{"formula": "GaSc4C2Sb", "sg": "P-6m2, no. 187", "case": "fixed Sc4SnC2Sb cell", "xc": "r2SCAN meta-GGA", "density of states within about 0.2 eV of the Fermi level [states/eV per atom]": 0.274}
{"formula": "Cu3Al", "sg": "Cmmm, no. 65", "case": "fixed NiCu3 cell", "xc": "DFT-LDA", "calculated band gap [eV]": 0.00}
{"formula": "Sr2OI2", "sg": "Ibam, no. 72", "xc": "r2SCAN meta-GGA", "static dielectric constant": 10.1}
{"formula": "GaAl3Fe2", "sg": "C2, no. 5", "case": "biaxially strained by +1% in the (001) plane, cell otherwise fixed", "xc": "r2SCAN meta-GGA", "mean distance to the nearest neighbour [Å]": 2.489, "shortest distance from Ga to its first shell of neighbours [Å]": 2.500, "longest distance from Ga to its first shell of neighbours [Å]": 2.718}
{"formula": "InAlZr2", "sg": "I4/mmm, no. 139", "case": "fixed Zr2ZnIn cell", "xc": "r2SCAN+SOC", "density of states within about 0.2 eV of the Fermi level [states/eV per atom]": 0.627, "mean Fermi velocity [10⁵ m/s]": 4.813}
{"formula": "Ti4NiCu3", "sg": "P4mm", "xc": "SevenNet-0 (machine-learned potential)", "remark": "without LO-TO splitting", "highest zone-center phonon frequency [cm-1]": 249}
{"formula": "CrB-type ScSi", "sg": "Cmcm, no. 63", "case": "under uniaxial strain of -1% in the [010] direction", "xc": "HISS", "volume [Å³/atom]": 17.7}
{"formula": "SrBaGe", "sg": "F-43m, no. 216", "xc": "r2SCAN meta-GGA", "mean electron effective mass [m_e]": 1.10}
{"formula": "LaAcCs2S4", "sg": "P2/m, no. 10", "xc": "rev-vdW-DF2", "volume [Å³/atom]": 33.3}
{"formula": "Cs2N3Br", "sg": "P4/mbm", "xc": "DFT (PBEsol)", "remark": "without LO-TO splitting", "highest zone-center phonon frequency [cm-1]": 2160}
{"formula": "In7PAs6", "sg": "R3m, no. 160", "case": "[11-20] axis strained by +2%, remaining dimensions unchanged", "xc": "r2SCAN meta-GGA", "energy relative to the unstrained cell [meV/atom]": 3.551, "uniaxial stress, positive in tension [GPa]": 1.986}
{"formula": "CaWO4", "sg": "I41/a", "xc": "r2SCAN meta-GGA", "lattice constant a [Å]": 5.243, "lattice constant c [Å]": 11.34, "density [g/cm³]": 6.135, "mean distance to the nearest neighbour [Å]": 1.897, "mean distance from Ca to its 8 nearest neighbours [Å]": 2.453, "expt.": "a = 5.24, c = 11.38 Å (scheelite), density 6.06 g/cm³ (phosphor)"}
{"formula": "Cu2SrO2", "sg": "I4_1/amd, no. 141", "case": "under uniaxial strain of -0.8% in the [110] direction", "xc": "r2SCAN+D4", "energy relative to the unstrained cell [meV/atom]": 0.176, "uniaxial stress, positive in tension [GPa]": -0.491}
{"formula": "Cs2SeF2Br3Cl", "sg": "Fmm2", "xc": "PET-MAD-S 1.6 (machine-learned potential)", "formation energy [eV/atom]": -1.61}
{"formula": "beta-WB", "case": "[010] axis strained by +2.4%, remaining dimensions unchanged", "xc": "HSE06 hybrid DFT", "density of states within about 0.2 eV of the Fermi level [states/eV per atom]": 0.344, "mean Fermi velocity [10⁵ m/s]": 7.544, "energy relative to the unstrained cell [meV/atom]": 9.900, "uniaxial stress, positive in tension [GPa]": 12.40}
{"formula": "MnReRh4Al6", "sg": "I4/mmm", "xc": "DFT (PBEsol)", "energy of mixing from MnRh2Al3 and ReRh2Al3 in the P4/mmm structure [meV/atom]": -15.72, "Poisson's ratio (Hill average)": 0.274, "longitudinal speed of sound in a polycrystal [km/s]": 6.337, "transverse speed of sound in a polycrystal [km/s]": 3.535, "elastic Debye temperature [K]": 495.1}
{"formula": "monoclinic GaTe", "case": "under uniaxial strain of +3% in the [010] direction", "xc": "rVV10", "lowest optical phonon at the zone centre (negative if imaginary) [cm⁻¹]": 38.40}
{"formula": "AlCuNi2", "sg": "Fm-3m, no. 225", "xc": "r2SCAN+rVV10", "volume [Å³/atom]": 11.2}
{"formula": "TaNb2", "sg": "Cmmm", "xc": "RPA@r2SCAN", "formation energy [eV/atom]": 0.01}
{"formula": "GaAlIn2S6", "sg": "P1, no. 1", "case": "fixed In2AlGaSe6 cell", "xc": "r2SCAN meta-GGA", "lowest optical phonon at the zone centre (negative if imaginary) [cm⁻¹]": 55.40, "mean electronic relative permittivity": 4.931, "long-wavelength refractive index (mean over directions)": 2.221}
{"formula": "TiLi3NaS4", "sg": "P-43m, no. 215", "xc": "r2SCAN meta-GGA", "density [g/cm³]": 1.773, "mean distance to the nearest neighbour [Å]": 2.392, "lattice constant a [Å]": 5.905, "mean distance from the Li site to its 4 nearest neighbours [Å]": 2.472}
{"formula": "fcc Sr", "xc": "DFT (PBEsol)", "bulk modulus [GPa]": 12, "expt.": "bulk modulus 11.61 GPa (fcc, 298 K, annealed)"}
{"formula": "Zn4SSe3", "sg": "P-4m2, no. 115", "xc": "r2SCAN meta-GGA", "formation energy [eV/atom]": -0.88}
{"formula": "ZnAuNi2", "sg": "C2/m, no. 12", "xc": "DFT (PBEsol)", "density of states within about 0.4 eV of the Fermi level [states/eV per atom]": 1.012, "spin polarisation near the Fermi level [%]": -27.36, "largest spin moment on one atom [μB]": 0.263}